When the (1 0 0) surface of monoclinic BaSi(PO$_{4}$)$_{2}$ in C2/m, monoclinic (outermost layer O, subsurface O, from the bulk band edges) is calculated with HSE06, the ionization potential is 10.1 eV.
When Mg vacancy in BaMg5Bi4 in P-3m1 (site 1b at 0 0 0.5, in the growth that favours it most) is calculated with r2SCAN+rVV10 with HSE06 band edges, the energy of defect formation with the Fermi level at the gap centre is 0.67 eV.
We ran r2SCAN+rVV10 on the (110) surface of Bi3Se2S2 in C2/m (ending in Se over Bi) and found that its surface formation energy is 0.1 J/m^2.
When the O self-interstitial (O$_{i}$) in orthorhombic BaAl$_{4}$O$_{7}$ in Pmn2$_{1}$, orthorhombic is calculated with r2SCAN with HSE06 band edges (remark: further charges may be stable), the number of unpaired electrons per defect of charge +1 is 1, the number of unpaired electrons per defect of charge 0 is 0.00, the number of unpaired electrons per defect of charge -1 is 1 and the number of unpaired electrons per defect of charge -2 is 0.00.